{"formula": "low-density non-crystalline InGaZnO4 (mass density 5.53 g/cm³)", "case": "O atom (bonded to 1 In, 1 Ga and 1 Zn; 2.51 Å from the defect) at an O vacancy holding one H (charge -1; as H on metal; the missing O was bonded to 1 Ga and 2 Zn; nearest metals Zn at 1.8 Å, Zn at 2.5 Å, Ga at 2.7 Å, Zn at 3.4 Å and Ga at 3.8 Å)", "xc": "LAK on r2SCAN geometries", "remark": "such values missed their lab check; a learned potential made the glass; metals trap two of the electrons, and in HSE06 such forms are almost never as stable as charge +1", "quadrupole coupling C_Q of ¹⁷O [MHz]": 5.20}